Calculated properties

Compound  Space group  Theory  Result
monoclinic Al3PtY  P2_1/m, monoclinic  DFT-r2SCAN  D(EF) with spin-orbit interaction 0.36 per eV per atom; cohesive energy Ec including the spin-orbit interaction 4.87 eV per atom
orthorhombic Mn2BiCaO6  Pmn2_1, orthorhombic  r2SCAN+U  D(EF) with spin-orbit interaction 0.16 per eV per atom